Simulation summary

Task: estimate the DD-r2SCANH result for AgH2OCl [Pmma, orthorhombic].
Answer: calculated minimum direct band gap 4.326 eV and median ħω of optical transitions 11.94 eV

Q: What does r2SCAN+D3(BJ) give for Se3Te2 [Cc] (+1.2% biaxial strain in the (001) plane)?
A: The CBM effective mass is 0.42 m_0.

Task: estimate the SCAN result for InAl3Se4 [P63mc] (remark: doubtful: it includes the strain energy of another functional's geometry).
Answer: formation enthalpy -0.76 eV per atom

Q: What does GLLB-SC give for Mo4SeTe7 [P3m1] (-3.6% biaxial strain in the (0001) plane)?
A: The calculated minimum direct band gap is 1.089 eV.